According to r2SCAN + Boltzmann transport with a constant mean free path, monoclinic calcium diantimonide (space group P2₁/m) (r2SCAN structure, axes b < a < c) (remark: not checked against measurements; without dispersion, so weakly bound layers or chains may lie too far apart) has a transverse orbital magnetoresistance Δρ/ρ (averaged over three axes, with field times mean free path at 100 T nm) of 3.5 %, a transverse orbital magnetoresistance Δρ/ρ (averaged over three axes, with field times mean free path at 1000 T nm) of 94 %, a longitudinal orbital magnetoresistance Δρ/ρ (averaged over three axes, with field times mean free path at 100 T nm) of 1.3 % and a longitudinal orbital magnetoresistance Δρ/ρ (averaged over three axes, with field times mean free path at 1000 T nm) of 23 %. According to LAK + Boltzmann transport with a constant mean free path, tetragonal AuBaSn₃ (space group I4mm) (r2SCAN structure) (remark: not checked against measurements) has a transverse orbital magnetoresistance Δρ/ρ (averaged over three axes, with field times mean free path at 100 T nm) of 1.3 %, a transverse orbital magnetoresistance Δρ/ρ (averaged over three axes, with field times mean free path at 1000 T nm) of 23 %, a longitudinal orbital magnetoresistance Δρ/ρ (averaged over three axes, with field times mean free path at 100 T nm) of 0.38 % and a longitudinal orbital magnetoresistance Δρ/ρ (averaged over three axes, with field times mean free path at 1000 T nm) of 3.8 %. At the LAK + Boltzmann transport with a constant mean free path level, cubic BIr₃Sc (space group Pm3̄m) (r2SCAN structure) (remark: not checked against measurements) shows a transverse orbital magnetoresistance Δρ/ρ (averaged over three axes, with field times mean free path at 100 T nm) of 0.36 %, a transverse orbital magnetoresistance Δρ/ρ (averaged over three axes, with field times mean free path at 1000 T nm) of 21 %, a longitudinal orbital magnetoresistance Δρ/ρ (averaged over three axes, with field times mean free path at 100 T nm) of 0.33 % and a longitudinal orbital magnetoresistance Δρ/ρ (averaged over three axes, with field times mean free path at 1000 T nm) of 18 %. According to PBEsol + Boltzmann transport with a constant mean free path, Ni2ZrSn (space group Fm-3m) (r2SCAN structure) (remark: not checked against measurements) has a transverse orbital magnetoresistance Δρ/ρ (averaged over three axes, with field times mean free path at 100 T nm) of 0.62 %, a transverse orbital magnetoresistance Δρ/ρ (averaged over three axes, with field times mean free path at 1000 T nm) of 38 %, a longitudinal orbital magnetoresistance Δρ/ρ (averaged over three axes, with field times mean free path at 100 T nm) of 0.15 % and a longitudinal orbital magnetoresistance Δρ/ρ (averaged over three axes, with field times mean free path at 1000 T nm) of 3.0 %. According to HSE06 + Boltzmann transport with a constant mean free path, cubic BRh₆Ti₂ (space group Fm3̄m) (r2SCAN structure) (remark: not checked against measurements) has a transverse orbital magnetoresistance Δρ/ρ (averaged over three axes, with field times mean free path at 100 T nm) of 1.1 %, a transverse orbital magnetoresistance Δρ/ρ (averaged over three axes, with field times mean free path at 1000 T nm) of 39 %, a longitudinal orbital magnetoresistance Δρ/ρ (averaged over three axes, with field times mean free path at 100 T nm) of 0.20 % and a longitudinal orbital magnetoresistance Δρ/ρ (averaged over three axes, with field times mean free path at 1000 T nm) of 4.0 %. According to PBEsol + Boltzmann transport with a constant mean free path, tetragonal HLiPd (space group P4/mmm) (r2SCAN structure) (remark: not checked against measurements) has a transverse orbital magnetoresistance Δρ/ρ (averaged over three axes, with field times mean free path at 100 T nm) of 0.18 %, a transverse orbital magnetoresistance Δρ/ρ (averaged over three axes, with field times mean free path at 1000 T nm) of 9.6 %, a longitudinal orbital magnetoresistance Δρ/ρ (averaged over three axes, with field times mean free path at 100 T nm) of 0.013 % and a longitudinal orbital magnetoresistance Δρ/ρ (averaged over three axes, with field times mean free path at 1000 T nm) of 0.75 %. At the r2SCAN + spin-orbit coupling + Boltzmann transport with a constant mean free path level, B2 AlY (r2SCAN structure) (remark: not checked against measurements) shows a transverse orbital magnetoresistance Δρ/ρ (averaged over three axes, with field times mean free path at 100 T nm) of 0.66 %, a transverse orbital magnetoresistance Δρ/ρ (averaged over three axes, with field times mean free path at 1000 T nm) of 39 %, a longitudinal orbital magnetoresistance Δρ/ρ (averaged over three axes, with field times mean free path at 100 T nm) of 0.070 % and a longitudinal orbital magnetoresistance Δρ/ρ (averaged over three axes, with field times mean free path at 1000 T nm) of 1.1 %. According to r2SCAN + Boltzmann transport with a constant mean free path, tetragonal Nb₄NiSi (space group P4/mcc) (r2SCAN structure) (remark: not checked against measurements) has a transverse orbital magnetoresistance Δρ/ρ (averaged over three axes, with field times mean free path at 100 T nm) of 3.9 %, a transverse orbital magnetoresistance Δρ/ρ (averaged over three axes, with field times mean free path at 1000 T nm) of 79 %, a longitudinal orbital magnetoresistance Δρ/ρ (averaged over three axes, with field times mean free path at 100 T nm) of 1.7 % and a longitudinal orbital magnetoresistance Δρ/ρ (averaged over three axes, with field times mean free path at 1000 T nm) of 25 %. According to LAK + Boltzmann transport with a constant mean free path, tetragonal Al₅Ni₂Zr (space group I4/mmm) (r2SCAN structure) (remark: not checked against measurements) has a transverse orbital magnetoresistance Δρ/ρ (averaged over three axes, with field times mean free path at 100 T nm) of 1.4 %, a transverse orbital magnetoresistance Δρ/ρ (averaged over three axes, with field times mean free path at 1000 T nm) of 42 %, a longitudinal orbital magnetoresistance Δρ/ρ (averaged over three axes, with field times mean free path at 100 T nm) of 0.53 % and a longitudinal orbital magnetoresistance Δρ/ρ (averaged over three axes, with field times mean free path at 1000 T nm) of 17 %. At the HSE06 + Boltzmann transport with a constant mean free path level, trigonal Al₂Si₂Y (space group P3̄m1) (r2SCAN structure) (remark: not checked against measurements) shows a transverse orbital magnetoresistance Δρ/ρ (averaged over three axes, with field times mean free path at 100 T nm) of 0.78 %, a transverse orbital magnetoresistance Δρ/ρ (averaged over three axes, with field times mean free path at 1000 T nm) of 28 %, a longitudinal orbital magnetoresistance Δρ/ρ (averaged over three axes, with field times mean free path at 100 T nm) of 0.63 % and a longitudinal orbital magnetoresistance Δρ/ρ (averaged over three axes, with field times mean free path at 1000 T nm) of 28 %. According to r2SCAN + spin-orbit coupling + Boltzmann transport with a constant mean free path, trigonal Ga₂H₂Sr (space group P3̄m1) (r2SCAN structure) (remark: not checked against measurements; its Fermi surface is small, so slight doping could change this greatly) has a transverse orbital magnetoresistance Δρ/ρ (averaged over three axes, with field times mean free path at 100 T nm) of 3.1 %, a transverse orbital magnetoresistance Δρ/ρ (averaged over three axes, with field times mean free path at 1000 T nm) of 170 %, a longitudinal orbital magnetoresistance Δρ/ρ (averaged over three axes, with field times mean free path at 100 T nm) of 0.81 % and a longitudinal orbital magnetoresistance Δρ/ρ (averaged over three axes, with field times mean free path at 1000 T nm) of 23 %. According to HSE06 + Boltzmann transport with a constant mean free path, fcc yttrium(II) hydride (r2SCAN structure) (remark: not checked against measurements) has a transverse orbital magnetoresistance Δρ/ρ (averaged over three axes, with field times mean free path at 100 T nm) of 0.063 %, a transverse orbital magnetoresistance Δρ/ρ (averaged over three axes, with field times mean free path at 1000 T nm) of 5.4 %, a longitudinal orbital magnetoresistance Δρ/ρ (averaged over three axes, with field times mean free path at 100 T nm) of 0.056 % and a longitudinal orbital magnetoresistance Δρ/ρ (averaged over three axes, with field times mean free path at 1000 T nm) of 4.6 %.